Computed values

- HfZrS<sub>2</sub>Te<sub>2</sub> [#164], +1% biaxial strain parallel to (0001): r2SCAN+rVV10 lowest Γ-point phonon frequency excluding acoustic modes (imaginary reported as negative) 25.06 cm^-1
- MnIrCoSi [#216], external pressure of 12 GPa: r2SCAN meta-GGA lowest Γ-point phonon frequency excluding acoustic modes (imaginary reported as negative) 225.4 cm^-1
- AgSiF6 [P-1]: DFT (PBEsol) lowest Γ-point phonon frequency excluding acoustic modes (imaginary reported as negative) 76.30 cm^-1
- TiCuAl<sub>6</sub> [#65]: PET-OMAD-S (machine-learned potential) lowest Γ-point phonon frequency excluding acoustic modes (imaginary reported as negative) 39.31 cm^-1
- Fe<sub>2</sub>P<sub>2</sub>O<sub>7</sub> [#12]: CHGNet 0.3.0 (machine-learned potential) (remark: doubtful: it relaxed to a cell whose proportions differ from the given one's by over 8%) lowest Γ-point phonon frequency excluding acoustic modes (imaginary reported as negative) 94.82 cm^-1
- Cd<sub>6</sub>SeTe<sub>5</sub> [#146]: DFT (PBEsol) lowest Γ-point phonon frequency excluding acoustic modes (imaginary reported as negative) 27.85 cm^-1
- KCu<sub>4</sub>P<sub>3</sub> [#166]: DFT (PBEsol) lowest Γ-point phonon frequency excluding acoustic modes (imaginary reported as negative) 68.26 cm^-1
- VSi [#62]: PET-OMAD-S (machine-learned potential) lowest Γ-point phonon frequency excluding acoustic modes (imaginary reported as negative) 208.3 cm^-1
- BiAsSe [#12], external pressure of 1.5 GPa: r2SCAN+D3(BJ) lowest Γ-point phonon frequency excluding acoustic modes (imaginary reported as negative) -40.10 cm^-1
- Ti<sub>6</sub>ZnAs<sub>2</sub> [#189]: PET-OMat-S (machine-learned potential) lowest Γ-point phonon frequency excluding acoustic modes (imaginary reported as negative) 113.1 cm^-1
- Sr<sub>4</sub>TeSe<sub>3</sub> [#166]: r2SCAN meta-GGA lowest Γ-point phonon frequency excluding acoustic modes (imaginary reported as negative) 56.82 cm^-1, average ε<sub>∞</sub> 4.889, polarization-averaged long-wavelength refractive index 2.211, n<sub>e</sub> − n<sub>o</sub> -0.007
- In4AlPSb4 [R3m]: DFT (PBEsol) lowest Γ-point phonon frequency excluding acoustic modes (imaginary reported as negative) 26.49 cm^-1
- MgAu<sub>2</sub>SnSe<sub>3</sub>Te [#8]: r2SCAN meta-GGA lowest Γ-point phonon frequency excluding acoustic modes (imaginary reported as negative) -44.94 cm^-1
- zincblende AlSb, +1.5% biaxial strain parallel to (110): r2SCAN meta-GGA lowest Γ-point phonon frequency excluding acoustic modes (imaginary reported as negative) 302.9 cm^-1, average ε<sub>∞</sub> 10.38, polarization-averaged long-wavelength refractive index 3.221 [experiment: unstrained AlSb (F-43m): refractive index 3.2 (optical region); unstrained AlSb (zincblende, F-43m): electronic permittivity 10.24 (from refractive index)]
- TiNiGa [#107]: HSE06 hybrid DFT lowest Γ-point phonon frequency excluding acoustic modes (imaginary reported as negative) 176.9 cm^-1
- 4H-SnS2 [P63mc], +1.8% shear strain between [0001] and [1-100]: r2SCAN+D3(BJ) lowest Γ-point phonon frequency excluding acoustic modes (imaginary reported as negative) 25.87 cm^-1
- Cu<sub>2</sub>HgGeSe<sub>2</sub>Te<sub>2</sub> [#42]: r2SCAN meta-GGA lowest Γ-point phonon frequency excluding acoustic modes (imaginary reported as negative) 28.37 cm^-1
- alpha-PbO2-type SnO2 [Pbcn]: MACE-MPA-0 (machine-learned potential) lowest Γ-point phonon frequency excluding acoustic modes (imaginary reported as negative) 133.3 cm^-1
- Ga<sub>2</sub>Al<sub>3</sub>N<sub>5</sub> [#160]: SG4 lowest Γ-point phonon frequency excluding acoustic modes (imaginary reported as negative) 103.1 cm^-1
- WAlO<sub>4</sub> [#12], -1% biaxial strain parallel to (001): r2SCAN meta-GGA lowest Γ-point phonon frequency excluding acoustic modes (imaginary reported as negative) 159.5 cm^-1
- NbRuN2 [Pmc21]: DFT (PBEsol) lowest Γ-point phonon frequency excluding acoustic modes (imaginary reported as negative) 91.03 cm^-1, total EPC strength λ 0.706, mean free path l<sub>e</sub> of conduction electrons at 300 K 3.308 nm
- delta-Pd2Al3 [P-3m1], -1% biaxial strain in the (11-20) plane: PET-OMat-S (machine-learned potential) lowest Γ-point phonon frequency excluding acoustic modes (imaginary reported as negative) 136.4 cm^-1
- LaBi<sub>2</sub>O<sub>4</sub>Cl [#123]: r2SCAN meta-GGA lowest Γ-point phonon frequency excluding acoustic modes (imaginary reported as negative) 51.82 cm^-1
- TiTaWMo [#35]: EAM (force field) lowest Γ-point phonon frequency excluding acoustic modes (imaginary reported as negative) 69.47 cm^-1